Computed values

HISS run on α-quartz silica [P3221, trigonal], Mg-vacancy pair (Mg_Si–V_O), total spin moment of 1 μB in the -1 charge state and 0 μB in the -2 charge state, with a metastable structure in the -2 charge state (remark: this method missed its lab check) finished: (2-/-) thermodynamic transition level above the valence band edge = 6.14 eV, (2-/-) thermodynamic transition level below the conduction band edge = 2.83 eV